Calculations on NRe$_{2}$ (P6$_{3}$/mmc, #194) (after r2SCAN structural relaxation) with PBEsol + Boltzmann transport with a constant mean free path (remark: not checked against measurements) yield an orbital magnetoresistance with the field perpendicular to the current (three-axis average, field × mean free path = 100 T nm) of 1.2 %, an orbital magnetoresistance with the field perpendicular to the current (three-axis average, field × mean free path = 1000 T nm) of 27 %, a longitudinal orbital MR ratio [ρ(B) − ρ(0)]/ρ(0) at Bℓ = 100 T nm, three-axis mean of 0.27 % and a longitudinal orbital MR ratio [ρ(B) − ρ(0)]/ρ(0) at Bℓ = 1000 T nm, three-axis mean of 3.8 %. Calculations on Heusler LiPd2Ge (Fm-3m) (r2SCAN structure) with PBEsol + Boltzmann transport with a constant mean free path (remark: not checked against measurements; the lattice has imaginary phonons at 295 K in one or more functionals) yield an orbital magnetoresistance with the field perpendicular to the current (three-axis average, field × mean free path = 100 T nm) of 0.52 %, an orbital magnetoresistance with the field perpendicular to the current (three-axis average, field × mean free path = 1000 T nm) of 19 %, a longitudinal orbital MR ratio [ρ(B) − ρ(0)]/ρ(0) at Bℓ = 100 T nm, three-axis mean of 0.099 % and a longitudinal orbital MR ratio [ρ(B) − ρ(0)]/ρ(0) at Bℓ = 1000 T nm, three-axis mean of 3.6 %. Calculations on Ru7B3 (P63mc) (r2SCAN structure) with r²SCAN + Boltzmann transport with a constant mean free path (remark: not checked against measurements) yield an orbital magnetoresistance with the field perpendicular to the current (three-axis average, field × mean free path = 100 T nm) of 4.0 %, an orbital magnetoresistance with the field perpendicular to the current (three-axis average, field × mean free path = 1000 T nm) of 76 %, a longitudinal orbital MR ratio [ρ(B) − ρ(0)]/ρ(0) at Bℓ = 100 T nm, three-axis mean of 1.7 % and a longitudinal orbital MR ratio [ρ(B) − ρ(0)]/ρ(0) at Bℓ = 1000 T nm, three-axis mean of 23 %. Calculations on CaCu5-type Cu$_{5}$Y (P6/mmm, #191) (after r2SCAN structural relaxation) with LAK + Boltzmann transport with a constant mean free path (remark: not checked against measurements) yield an orbital magnetoresistance with the field perpendicular to the current (three-axis average, field × mean free path = 100 T nm) of 3.1 %, an orbital magnetoresistance with the field perpendicular to the current (three-axis average, field × mean free path = 1000 T nm) of 55 %, a longitudinal orbital MR ratio [ρ(B) − ρ(0)]/ρ(0) at Bℓ = 100 T nm, three-axis mean of 1.4 % and a longitudinal orbital MR ratio [ρ(B) − ρ(0)]/ρ(0) at Bℓ = 1000 T nm, three-axis mean of 20 %. With r²SCAN + SOC + Boltzmann transport with a constant mean free path, we obtain for TiSnSb (Fddd) (r2SCAN structure, axes a < b < c) (remark: not checked against measurements) an orbital magnetoresistance with the field perpendicular to the current (three-axis average, field × mean free path = 100 T nm) of 1.8 %, an orbital magnetoresistance with the field perpendicular to the current (three-axis average, field × mean free path = 1000 T nm) of 48 %, a longitudinal orbital MR ratio [ρ(B) − ρ(0)]/ρ(0) at Bℓ = 100 T nm, three-axis mean of 0.75 % and a longitudinal orbital MR ratio [ρ(B) − ρ(0)]/ρ(0) at Bℓ = 1000 T nm, three-axis mean of 17 %. Calculations on Nb3In (Pm-3n) (r2SCAN structure) with r²SCAN + Boltzmann transport with a constant mean free path (remark: not checked against measurements; the lattice has imaginary phonons at 295 K in one or more functionals) yield an orbital magnetoresistance with the field perpendicular to the current (three-axis average, field × mean free path = 100 T nm) of 2.7 %, an orbital magnetoresistance with the field perpendicular to the current (three-axis average, field × mean free path = 1000 T nm) of 65 %, a longitudinal orbital MR ratio [ρ(B) − ρ(0)]/ρ(0) at Bℓ = 100 T nm, three-axis mean of 0.93 % and a longitudinal orbital MR ratio [ρ(B) − ρ(0)]/ρ(0) at Bℓ = 1000 T nm, three-axis mean of 9.9 %. Calculations on Lu$_{2}$PbPd$_{2}$ (P4/mbm, #127) (after r2SCAN structural relaxation) with r²SCAN + Boltzmann transport with a constant mean free path (remark: not checked against measurements) yield an orbital magnetoresistance with the field perpendicular to the current (three-axis average, field × mean free path = 100 T nm) of 1.5 %, an orbital magnetoresistance with the field perpendicular to the current (three-axis average, field × mean free path = 1000 T nm) of 36 %, a longitudinal orbital MR ratio [ρ(B) − ρ(0)]/ρ(0) at Bℓ = 100 T nm, three-axis mean of 0.64 % and a longitudinal orbital MR ratio [ρ(B) − ρ(0)]/ρ(0) at Bℓ = 1000 T nm, three-axis mean of 9.2 %. Calculations on La2Ni2In (Pbam) (r2SCAN structure, axes c < a < b) with HSE06 + Boltzmann transport with a constant mean free path (remark: not checked against measurements) yield an orbital magnetoresistance with the field perpendicular to the current (three-axis average, field × mean free path = 100 T nm) of 3.6 %, an orbital magnetoresistance with the field perpendicular to the current (three-axis average, field × mean free path = 1000 T nm) of 72 %, a longitudinal orbital MR ratio [ρ(B) − ρ(0)]/ρ(0) at Bℓ = 100 T nm, three-axis mean of 1.2 % and a longitudinal orbital MR ratio [ρ(B) − ρ(0)]/ρ(0) at Bℓ = 1000 T nm, three-axis mean of 21 %. Calculations on tetraberyllium boride (Be$_{4}$B) (P4/nmm, #129) (after r2SCAN structural relaxation) with LAK + Boltzmann transport with a constant mean free path (remark: not checked against measurements) yield an orbital magnetoresistance with the field perpendicular to the current (three-axis average, field × mean free path = 100 T nm) of 0.24 %, an orbital magnetoresistance with the field perpendicular to the current (three-axis average, field × mean free path = 1000 T nm) of 12 %, a longitudinal orbital MR ratio [ρ(B) − ρ(0)]/ρ(0) at Bℓ = 100 T nm, three-axis mean of 0.087 % and a longitudinal orbital MR ratio [ρ(B) − ρ(0)]/ρ(0) at Bℓ = 1000 T nm, three-axis mean of 4.4 %. Calculations on Mo3NiB3 (Cmcm) (r2SCAN structure, axes a < b < c) with PBEsol + Boltzmann transport with a constant mean free path (remark: not checked against measurements) yield an orbital magnetoresistance with the field perpendicular to the current (three-axis average, field × mean free path = 100 T nm) of 2.2 %, an orbital magnetoresistance with the field perpendicular to the current (three-axis average, field × mean free path = 1000 T nm) of 42 %, a longitudinal orbital MR ratio [ρ(B) − ρ(0)]/ρ(0) at Bℓ = 100 T nm, three-axis mean of 0.98 % and a longitudinal orbital MR ratio [ρ(B) − ρ(0)]/ρ(0) at Bℓ = 1000 T nm, three-axis mean of 18 %. Calculations on BaIn$_{2}$ (Imma, #74) (r²SCAN geometry, a < b < c setting) with r²SCAN + SOC + Boltzmann transport with a constant mean free path (remark: not checked against measurements) yield an orbital magnetoresistance with the field perpendicular to the current (three-axis average, field × mean free path = 100 T nm) of 4.0 %, an orbital magnetoresistance with the field perpendicular to the current (three-axis average, field × mean free path = 1000 T nm) of 140 %, a longitudinal orbital MR ratio [ρ(B) − ρ(0)]/ρ(0) at Bℓ = 100 T nm, three-axis mean of 1.9 % and a longitudinal orbital MR ratio [ρ(B) − ρ(0)]/ρ(0) at Bℓ = 1000 T nm, three-axis mean of 32 %. Calculations on NNi$_{2}$W$_{3}$ (P4$_{1}$32, #213) (after r2SCAN structural relaxation) with PBEsol + Boltzmann transport with a constant mean free path (remark: not checked against measurements) yield an orbital magnetoresistance with the field perpendicular to the current (three-axis average, field × mean free path = 100 T nm) of 2.4 %, an orbital magnetoresistance with the field perpendicular to the current (three-axis average, field × mean free path = 1000 T nm) of 64 %, a longitudinal orbital MR ratio [ρ(B) − ρ(0)]/ρ(0) at Bℓ = 100 T nm, three-axis mean of 1.7 % and a longitudinal orbital MR ratio [ρ(B) − ρ(0)]/ρ(0) at Bℓ = 1000 T nm, three-axis mean of 26 %. With HSE06 + Boltzmann transport with a constant mean free path, we obtain for BPd$_{2}$ (Pnnm, #58) (relaxed using the r2SCAN functional, c the shortest axis and b the longest) (remark: not checked against measurements) an orbital magnetoresistance with the field perpendicular to the current (three-axis average, field × mean free path = 100 T nm) of 0.34 %, an orbital magnetoresistance with the field perpendicular to the current (three-axis average, field × mean free path = 1000 T nm) of 14 %, a longitudinal orbital MR ratio [ρ(B) − ρ(0)]/ρ(0) at Bℓ = 100 T nm, three-axis mean of 0.12 % and a longitudinal orbital MR ratio [ρ(B) − ρ(0)]/ρ(0) at Bℓ = 1000 T nm, three-axis mean of 5.7 %. With PBEsol + Boltzmann transport with a constant mean free path, we obtain for filled beta-Mn-type Mo$_{3}$NPd$_{2}$ (after r2SCAN structural relaxation) (remark: not checked against measurements) an orbital magnetoresistance with the field perpendicular to the current (three-axis average, field × mean free path = 100 T nm) of 3.6 %, an orbital magnetoresistance with the field perpendicular to the current (three-axis average, field × mean free path = 1000 T nm) of 84 %, a longitudinal orbital MR ratio [ρ(B) − ρ(0)]/ρ(0) at Bℓ = 100 T nm, three-axis mean of 2.2 % and a longitudinal orbital MR ratio [ρ(B) − ρ(0)]/ρ(0) at Bℓ = 1000 T nm, three-axis mean of 26 %. Calculations on Cu5As2 (Ibam) (r2SCAN structure, axes c < a < b) with LAK + Boltzmann transport with a constant mean free path (remark: not checked against measurements) yield an orbital magnetoresistance with the field perpendicular to the current (three-axis average, field × mean free path = 100 T nm) of 2.6 %, an orbital magnetoresistance with the field perpendicular to the current (three-axis average, field × mean free path = 1000 T nm) of 64 %, a longitudinal orbital MR ratio [ρ(B) − ρ(0)]/ρ(0) at Bℓ = 100 T nm, three-axis mean of 1.9 % and a longitudinal orbital MR ratio [ρ(B) − ρ(0)]/ρ(0) at Bℓ = 1000 T nm, three-axis mean of 38 %. With PBEsol + Boltzmann transport with a constant mean free path, we obtain for SrPtIn4 (Cmcm) (r2SCAN structure, axes a < c < b) (remark: not checked against measurements) an orbital magnetoresistance with the field perpendicular to the current (three-axis average, field × mean free path = 100 T nm) of 3.5 %, an orbital magnetoresistance with the field perpendicular to the current (three-axis average, field × mean free path = 1000 T nm) of 63 %, a longitudinal orbital MR ratio [ρ(B) − ρ(0)]/ρ(0) at Bℓ = 100 T nm, three-axis mean of 1.4 % and a longitudinal orbital MR ratio [ρ(B) − ρ(0)]/ρ(0) at Bℓ = 1000 T nm, three-axis mean of 20 %. With HSE06 + Boltzmann transport with a constant mean free path, we obtain for B2 RhZn (after r2SCAN structural relaxation) (remark: not checked against measurements) an orbital magnetoresistance with the field perpendicular to the current (three-axis average, field × mean free path = 100 T nm) of 0.30 %, an orbital magnetoresistance with the field perpendicular to the current (three-axis average, field × mean free path = 1000 T nm) of 12 %, a longitudinal orbital MR ratio [ρ(B) − ρ(0)]/ρ(0) at Bℓ = 100 T nm, three-axis mean of 0.091 % and a longitudinal orbital MR ratio [ρ(B) − ρ(0)]/ρ(0) at Bℓ = 1000 T nm, three-axis mean of 2.2 %. Calculations on B2 MgPd (after r2SCAN structural relaxation) with LAK + Boltzmann transport with a constant mean free path (remark: not checked against measurements; the lattice has imaginary phonons at 295 K in one or more functionals) yield an orbital magnetoresistance with the field perpendicular to the current (three-axis average, field × mean free path = 100 T nm) of 1.5 %, an orbital magnetoresistance with the field perpendicular to the current (three-axis average, field × mean free path = 1000 T nm) of 29 %, a longitudinal orbital MR ratio [ρ(B) − ρ(0)]/ρ(0) at Bℓ = 100 T nm, three-axis mean of 0.16 % and a longitudinal orbital MR ratio [ρ(B) − ρ(0)]/ρ(0) at Bℓ = 1000 T nm, three-axis mean of 1.9 %. Calculations on Ti2TlC (P63/mmc) (r2SCAN structure) with HSE06 + Boltzmann transport with a constant mean free path (remark: not checked against measurements) yield an orbital magnetoresistance with the field perpendicular to the current (three-axis average, field × mean free path = 100 T nm) of 1.0 %, an orbital magnetoresistance with the field perpendicular to the current (three-axis average, field × mean free path = 1000 T nm) of 39 %, a longitudinal orbital MR ratio [ρ(B) − ρ(0)]/ρ(0) at Bℓ = 100 T nm, three-axis mean of 0.16 % and a longitudinal orbital MR ratio [ρ(B) − ρ(0)]/ρ(0) at Bℓ = 1000 T nm, three-axis mean of 3.6 %. With HSE06 + Boltzmann transport with a constant mean free path, we obtain for PtBi2 (P31m) (r2SCAN structure) (remark: not checked against measurements; without dispersion, so weakly bound layers or chains may lie too far apart) an orbital magnetoresistance with the field perpendicular to the current (three-axis average, field × mean free path = 100 T nm) of 4.2 %, an orbital magnetoresistance with the field perpendicular to the current (three-axis average, field × mean free path = 1000 T nm) of 82 %, a longitudinal orbital MR ratio [ρ(B) − ρ(0)]/ρ(0) at Bℓ = 100 T nm, three-axis mean of 1.7 % and a longitudinal orbital MR ratio [ρ(B) − ρ(0)]/ρ(0) at Bℓ = 1000 T nm, three-axis mean of 33 %. Calculations on Lu4Ru7Ge6 (Im-3m) (r2SCAN structure) with r²SCAN + Boltzmann transport with a constant mean free path (remark: not checked against measurements) yield an orbital magnetoresistance with the field perpendicular to the current (three-axis average, field × mean free path = 100 T nm) of 4.0 %, an orbital magnetoresistance with the field perpendicular to the current (three-axis average, field × mean free path = 1000 T nm) of 78 %, a longitudinal orbital MR ratio [ρ(B) − ρ(0)]/ρ(0) at Bℓ = 100 T nm, three-axis mean of 2.2 % and a longitudinal orbital MR ratio [ρ(B) − ρ(0)]/ρ(0) at Bℓ = 1000 T nm, three-axis mean of 21 %. Calculations on Cu$_{2}$PTi (I4$_{1}$/amd, #141) (after r2SCAN structural relaxation) with LAK + Boltzmann transport with a constant mean free path (remark: not checked against measurements) yield an orbital magnetoresistance with the field perpendicular to the current (three-axis average, field × mean free path = 100 T nm) of 4.2 %, an orbital magnetoresistance with the field perpendicular to the current (three-axis average, field × mean free path = 1000 T nm) of 95 %, a longitudinal orbital MR ratio [ρ(B) − ρ(0)]/ρ(0) at Bℓ = 100 T nm, three-axis mean of 1.3 % and a longitudinal orbital MR ratio [ρ(B) − ρ(0)]/ρ(0) at Bℓ = 1000 T nm, three-axis mean of 22 %. Calculations on Ti3AlC2 (P63/mmc) (r2SCAN structure) with r²SCAN + Boltzmann transport with a constant mean free path (remark: not checked against measurements) yield an orbital magnetoresistance with the field perpendicular to the current (three-axis average, field × mean free path = 100 T nm) of 2.9 %, an orbital magnetoresistance with the field perpendicular to the current (three-axis average, field × mean free path = 1000 T nm) of 59 %, a longitudinal orbital MR ratio [ρ(B) − ρ(0)]/ρ(0) at Bℓ = 100 T nm, three-axis mean of 1.2 % and a longitudinal orbital MR ratio [ρ(B) − ρ(0)]/ρ(0) at Bℓ = 1000 T nm, three-axis mean of 15 %. Calculations on IrSnY (Pnma, #62) (after r2SCAN structural relaxation, unit cell with b < a < c) with HSE06 + Boltzmann transport with a constant mean free path (remark: not checked against measurements) yield an orbital magnetoresistance with the field perpendicular to the current (three-axis average, field × mean free path = 100 T nm) of 2.3 %, an orbital magnetoresistance with the field perpendicular to the current (three-axis average, field × mean free path = 1000 T nm) of 48 %, a longitudinal orbital MR ratio [ρ(B) − ρ(0)]/ρ(0) at Bℓ = 100 T nm, three-axis mean of 0.99 % and a longitudinal orbital MR ratio [ρ(B) − ρ(0)]/ρ(0) at Bℓ = 1000 T nm, three-axis mean of 15 %. Calculations on rock-salt yttrium phosphide (Fm$\bar{3}$m, #225) (after r2SCAN structural relaxation) with r²SCAN + Boltzmann transport with a constant mean free path (remark: not checked against measurements) yield an orbital magnetoresistance with the field perpendicular to the current (three-axis average, field × mean free path = 100 T nm) of 2.7 %, an orbital magnetoresistance with the field perpendicular to the current (three-axis average, field × mean free path = 1000 T nm) of 130 %, a longitudinal orbital MR ratio [ρ(B) − ρ(0)]/ρ(0) at Bℓ = 100 T nm, three-axis mean of 0.24 % and a longitudinal orbital MR ratio [ρ(B) − ρ(0)]/ρ(0) at Bℓ = 1000 T nm, three-axis mean of 2.1 %. Calculations on CoLaSi$_{3}$ (I4mm, #107) (after r2SCAN structural relaxation) with LAK + Boltzmann transport with a constant mean free path (remark: not checked against measurements) yield an orbital magnetoresistance with the field perpendicular to the current (three-axis average, field × mean free path = 100 T nm) of 0.73 %, an orbital magnetoresistance with the field perpendicular to the current (three-axis average, field × mean free path = 1000 T nm) of 30 %, a longitudinal orbital MR ratio [ρ(B) − ρ(0)]/ρ(0) at Bℓ = 100 T nm, three-axis mean of 0.33 % and a longitudinal orbital MR ratio [ρ(B) − ρ(0)]/ρ(0) at Bℓ = 1000 T nm, three-axis mean of 11 %. With r²SCAN + SOC + Boltzmann transport with a constant mean free path, we obtain for Zr2InC MAX phase (P63/mmc) (r2SCAN structure) (remark: not checked against measurements) an orbital magnetoresistance with the field perpendicular to the current (three-axis average, field × mean free path = 100 T nm) of 2.5 %, an orbital magnetoresistance with the field perpendicular to the current (three-axis average, field × mean free path = 1000 T nm) of 86 %, a longitudinal orbital MR ratio [ρ(B) − ρ(0)]/ρ(0) at Bℓ = 100 T nm, three-axis mean of 0.27 % and a longitudinal orbital MR ratio [ρ(B) − ρ(0)]/ρ(0) at Bℓ = 1000 T nm, three-axis mean of 4.9 %. With r²SCAN + Boltzmann transport with a constant mean free path, we obtain for Ga$_{3}$Ni$_{5}$Sn$_{2}$ (Cmcm, #63) (after r2SCAN structural relaxation, unit cell with a < c < b) (remark: not checked against measurements) an orbital magnetoresistance with the field perpendicular to the current (three-axis average, field × mean free path = 100 T nm) of 3.0 %, an orbital magnetoresistance with the field perpendicular to the current (three-axis average, field × mean free path = 1000 T nm) of 59 %, a longitudinal orbital MR ratio [ρ(B) − ρ(0)]/ρ(0) at Bℓ = 100 T nm, three-axis mean of 1.7 % and a longitudinal orbital MR ratio [ρ(B) − ρ(0)]/ρ(0) at Bℓ = 1000 T nm, three-axis mean of 23 %. Calculations on Ca5Cu2Cd (I4/mcm) (r2SCAN structure) with HSE06 + Boltzmann transport with a constant mean free path (remark: not checked against measurements) yield an orbital magnetoresistance with the field perpendicular to the current (three-axis average, field × mean free path = 100 T nm) of 6.6 %, an orbital magnetoresistance with the field perpendicular to the current (three-axis average, field × mean free path = 1000 T nm) of 130 %, a longitudinal orbital MR ratio [ρ(B) − ρ(0)]/ρ(0) at Bℓ = 100 T nm, three-axis mean of 3.7 % and a longitudinal orbital MR ratio [ρ(B) − ρ(0)]/ρ(0) at Bℓ = 1000 T nm, three-axis mean of 54 %. With HSE06 + Boltzmann transport with a constant mean free path, we obtain for LaAg2Si2 (I4/mmm) (r2SCAN structure) (remark: not checked against measurements) an orbital magnetoresistance with the field perpendicular to the current (three-axis average, field × mean free path = 100 T nm) of 0.69 %, an orbital magnetoresistance with the field perpendicular to the current (three-axis average, field × mean free path = 1000 T nm) of 20 %, a longitudinal orbital MR ratio [ρ(B) − ρ(0)]/ρ(0) at Bℓ = 100 T nm, three-axis mean of 0.47 % and a longitudinal orbital MR ratio [ρ(B) − ρ(0)]/ρ(0) at Bℓ = 1000 T nm, three-axis mean of 15 %. With HSE06 + Boltzmann transport with a constant mean free path, we obtain for NbPbS$_{2}$ (P6$_{3}$/mmc, #194) (after r2SCAN structural relaxation) (remark: not checked against measurements) an orbital magnetoresistance with the field perpendicular to the current (three-axis average, field × mean free path = 100 T nm) of 1.1 %, an orbital magnetoresistance with the field perpendicular to the current (three-axis average, field × mean free path = 1000 T nm) of 19 %, a longitudinal orbital MR ratio [ρ(B) − ρ(0)]/ρ(0) at Bℓ = 100 T nm, three-axis mean of 0.52 % and a longitudinal orbital MR ratio [ρ(B) − ρ(0)]/ρ(0) at Bℓ = 1000 T nm, three-axis mean of 5.4 %. Calculations on ScAg2In (Fm-3m) (r2SCAN structure) with LAK + Boltzmann transport with a constant mean free path (remark: not checked against measurements) yield an orbital magnetoresistance with the field perpendicular to the current (three-axis average, field × mean free path = 100 T nm) of 1.5 %, an orbital magnetoresistance with the field perpendicular to the current (three-axis average, field × mean free path = 1000 T nm) of 51 %, a longitudinal orbital MR ratio [ρ(B) − ρ(0)]/ρ(0) at Bℓ = 100 T nm, three-axis mean of 0.95 % and a longitudinal orbital MR ratio [ρ(B) − ρ(0)]/ρ(0) at Bℓ = 1000 T nm, three-axis mean of 14 %.